DFT (PBEsol) gives P substituting for O in ceria (CeO2) (Fm-3m) (1 in 16) a lattice parameter along the a axis of 5.487 Å, a mean dopant–neighbour distance over the 4 closest atoms of 2.523 Å and a relative change in mean atomic volume of 5.037 %.
PBE+D3(BJ) gives trigonal TiSn3S7Se (P3m1, #156) a lattice parameter along the a axis of 3.617 Å and a c lattice constant of 23.33 Å.
r2SCAN meta-GGA gives the point defect H_O (next to 1 Ge, 1 Si and 1 Sn) in orthorhombic SnGeSi2O8 (Cmm2, #35) (12.5% H) a lattice parameter along the a axis of 6.279 Å, a b lattice parameter of 6.237 Å, a c lattice constant of 5.926 Å, a mean dopant–neighbour distance over the 3 closest atoms of 2.038 Å and a relative change in mean atomic volume of 4.788 %.
r2SCAN meta-GGA gives the point defect Sb_Ge (site 5 of 5) in monoclinic SiGe5N8 (Pm, #6) (1 in 10) a lattice parameter along the a axis of 8.055 Å, a b lattice parameter of 3.088 Å, a c lattice constant of 8.080 Å, a mean dopant–neighbour distance over the 4 closest atoms of 2.043 Å and a relative change in mean atomic volume of 3.839 %.
PBE+D3(BJ) gives monoclinic SnSSe (Cm, #8) a lattice parameter along the a axis of 22.74 Å, a b lattice parameter of 3.751 Å, a c lattice constant of 8.802 Å, a density of 5.295 g/cm^3, a nearest-neighbor distance averaged over all atoms of 2.627 Å and a β (conventional cell) of 106.3 deg.
DFT-LDA predicts that CuCr2Se4 (Fd-3m) has a lattice parameter along the a axis of 10.09 Å. In experiments on it, a = 10.357 Å (spinel, normal spinel).
DFT (PBEsol) gives AgCu2Sn (Cmcm) a lattice parameter along the a axis of 5.835 Å, a b lattice parameter of 9.571 Å, a c lattice constant of 4.390 Å, a density of 9.583 g/cm^3, a nearest-neighbor distance averaged over all atoms of 2.678 Å and a minimum distance between any two atoms of 2.662 Å.
DFT (PBEsol) gives vacancy-ordered double perovskite rubidium hexachlorostannate a lattice parameter along the a axis of 10.10 Å, a density of 3.237 g/cm^3, a nearest-neighbor distance averaged over all atoms of 2.699 Å and an avg. distance from Rb to its 12 NNs of 3.572 Å. Measurements on it find a = 10.12 Å (K2PtCl6 type (J11)).